Calculated properties

1. Hf4Zr2C3N3 [Pmm2], neutral N vacancy (site 2 of 3), simulation box of 24 atoms: r2SCAN+SOC N(E) within ~0.4 eV of EF 0.252 states/eV per atom
2. HfMoO4 [I4_1/amd], Cr substitutional on Mo, substituted fraction x = 1/4: r2SCAN0 theoretical energy gap between occupied and unoccupied states 2.519 eV, total spin moment ms of the cell 8 Bohr magnetons, largest single-site spin moment (m_max) 2.292 Bohr magnetons
3. H2P2ZrO6 [P-3], sheet, 2 monolayers: rVV10 electron affinity χ 2.26 eV
4. BaY2O4 (barium yttrium oxide) [Cmcm], Cl substitutional on O (next to 2 Y), substituted fraction x = 1/16: LDA theoretical largest gap near EF 2.700 eV, theoretical energy gap between occupied and unoccupied states 0.000 eV
5. TiMo4S8Se2 [Cm]: HSE03 theoretical bandgap energy 0.00 eV
6. γ-titanium monoaluminide [P4/mmm], Zr substitutional on Ti, substituted fraction x = 1/16: r²SCAN N(E) within ~0.4 eV of EF 0.814 states/eV per atom
7. La3Al2Ge4 [C2/m]: LDA (remark: doubtful: it includes the strain energy of another functional's geometry) enthalpy of formation -0.69 eV atom⁻¹
8. Pd8Ag(110) surface [I4/mmm], 11.7 Å thick: PET-OMAD-S (machine-learned potential) E_surf 1.77 J/m²
9. Ni2AgSn(100) surface [Ama2], 6.6 Å thick: r²SCAN N(E) within ~0.2 eV of EF 0.662 states/eV per atom
10. Al5As3PSb [Cm]: MACE-MPA-0 (machine-learned potential) enthalpy of formation -0.43 eV atom⁻¹
11. IrSbS [Pca21], (100) surface, 9.0 Å film: GGA-PBEsol (remark: doubtful: the gap is so narrow that the bands may be crossed or inverted) theoretical bandgap energy 0.09 eV
12. TiTa2Nb2(110) surface [C2/m], 8.7 Å thick: r²SCAN E_surf 2.53 J/m²
13. Ti2Rh(110) surface [I4/mmm], 8.6 Å thick: HSE (remark: doubtful: it includes the strain energy of another functional's geometry) E_surf 2.37 J/m²
14. ZnBi2O6 [P-31m]: SevenNet-0 (machine-learned potential) enthalpy of formation -0.87 eV atom⁻¹
15. Y8PSe4S3 [R-3m]: GGA-PBEsol N(E) within ~0.4 eV of EF 0.382 states/eV per atom
16. MnSnSe4 [P-1]: rev-vdW-DF2 net spin moment 0.48 μ_B/atom
17. Cs2Sn2O3 [R-3m], Ba substitutional on Cs (site 2 of 2), Ba doping level: 6.25%: r²SCAN a-axis lattice constant 6.209 angstrom, c 16.16 angstrom, mean dopant-site bond length (CN = 6) 2.907 angstrom, relative change in volume per atom -2.146 %
18. Ag3Al5 [P4mm], Cd substitutional on Al (site 5 of 5), substituted fraction x = 1/20: HSE N(E) within ~0.4 eV of EF 0.239 states/eV per atom
19. Zr3Ru2Sn3 [P-62m]: GGA-PBEsol N(E) within ~0.4 eV of EF 0.468 states/eV per atom
20. HfMoAs(10-10) surface [P-62m], 18.3 Å thick: SOGGA N(E) within ~0.2 eV of EF 0.549 states/eV per atom
21. CaLa2RuO6 [P2_1/c], neutral La self-interstitial, simulation box of 40 atoms: r²SCAN theoretical largest gap near EF 0.947 eV, theoretical energy gap between occupied and unoccupied states 0.393 eV
22. ordered Cs0.75Rb0.25Br [Cmmm], Te substitutional on Br (next to 5 Cs and 1 Rb), substituted fraction x = 1/16: r²SCAN total spin moment ms of the cell 1 Bohr magnetons
23. ordered In0.5Ga0.5O [R-3m]: r²SCAN enthalpy of formation -1.64 eV atom⁻¹
24. MnCoGa [I4mm]: r²SCAN incompressibility 156 GPa
25. Fe2O3 (diiron trioxide) [R-3c], F substitutional on O, F doping level: 4.17%: GGA-PBEsol N(E) within ~0.4 eV of EF 0.747 states/eV per atom, spin polarization ratio near the Fermi energy -71.65 %, largest single-site spin moment (m_max) 0.919 Bohr magnetons
26. K2PdNiH6 [P-3m1], neutral K interstitial, 30-atom cell: GGA-PBEsol N(E) within ~0.4 eV of EF 0.126 states/eV per atom
27. Pb3Sn2Se2Te3(100) surface [C2/m], 19.1 Å thick: LDA (remark: doubtful: it includes the strain energy of another functional's geometry) E_surf 0.51 J/m²
28. HfZrBi [Pnma], Pb substitutional on Bi, substituted fraction x = 1/8: MS-B86bl N(E) within ~0.4 eV of EF 0.812 states/eV per atom
29. HfMoSb4 [Cm]: r²SCAN a-axis lattice constant 10.31 angstrom, lattice parameter b 3.668 angstrom, c 8.439 angstrom
30. AgHgSI [P2_12_12_1], Br substitutional on I, substituted fraction x = 1/8: HSE energy of substitution -0.21 eV
31. FePd2Ni7 [P2/m], In substitutional on Pd, substituted fraction x = 1/6: GGA-PBEsol N(E) within ~0.4 eV of EF 1.217 states/eV per atom, spin polarization ratio near the Fermi energy -54.94 %, total spin moment ms of the cell 21.95 Bohr magnetons, largest single-site spin moment (m_max) 2.787 Bohr magnetons
32. Mn2Fe2Ni2Pd [Imm2]: r²SCAN (remark: doubtful) V/N 12.8 Å³/atom